Compound  Space group  System  Theory  Remark  Ionization energy [eV]
Ca4N2BrI  R-3m, rhombohedral  (11-20) facet, 7.4-Å-thick slab  HISS+SOC  -  3.99
ZnPS3  -  sheet  r2SCAN  -  6.72
strontium calcium sulfide (SrCa5S6)  C2/m, monoclinic  (010) facet, 6.0-Å-thick slab  PBEsol  -  4.07
MgSn2Sb2  Cmc21  (110) surface, 9.1 Å film  HSE03  doubtful: this k-mesh is coarse for a metal  4.20